DFT results

With r²SCAN molecular dynamics, we obtain for a recoiling Se atom in WSe2 (2H polytype, bonded to 3 W, 150-atom cell at 0 K, at r2SCAN+rVV10's lattice, kicked along [0.8 -1 0.2 -0.14], 60° from pointing at a bonded neighbour, on a line that passes 1.5 Å from the Se atom 3.0 Å ahead, one trajectory after a recoil of 15.7 eV) (remark: may be off, as a trajectory didn't conserve energy well) a kinetic energy of the struck atom (at 6.66 fs) of 14.81 eV, a kinetic energy of the struck atom (at 8.53 fs) of 14.32 eV, a kinetic energy of the struck atom (at 12.38 fs) of 13.11 eV, a kinetic energy of the struck atom (at 18.51 fs) of 11.01 eV, a kinetic energy of the struck atom (at 27.65 fs) of 8.34 eV and a kinetic energy of the struck atom (at 40.94 fs) of 6.09 eV. With r²SCAN molecular dynamics, we obtain for a lattice In atom given an initial recoil energy in ordered In₀.₅Ga₀.₅As (CuAu-ordered zinc blende structure, bonded to 4 As, 144-atom cell at 0 K, kicked about 3° off [001], 50° from pointing at a bonded neighbour, on a line that passes 2.0 Å from the As atom 1.7 Å ahead, one trajectory after a recoil of 18.8 eV) a kinetic energy of the struck atom (at 838.92 fs) of 0.18 eV and a kinetic energy of the struck atom (at 1251.42 fs) of 0.07 eV. With r²SCAN molecular dynamics, we obtain for a lattice O atom given an initial recoil energy in InGaZnO₄ (layered, Ga/Zn-ordered structure, axes b < a < c, bonded to 1 Ga and 3 In, 182-atom cell at 0 K, kicked about 3° off [010], 43° from pointing at a bonded neighbour, on a line that passes 0.2 Å from the O atom 3.3 Å ahead, one trajectory after a recoil of 15.7 eV) (remark: may be off, as a trajectory didn't conserve energy well) a kinetic energy of the struck atom (at 2.45 fs) of 15.16 eV, a kinetic energy of the struck atom (at 4.09 fs) of 14.13 eV, a kinetic energy of the struck atom (at 5.74 fs) of 12.64 eV, a kinetic energy of the struck atom (at 8.33 fs) of 10.32 eV, a kinetic energy of the struck atom (at 12.17 fs) of 8.92 eV and a kinetic energy of the struck atom (at 18.64 fs) of 6.83 eV.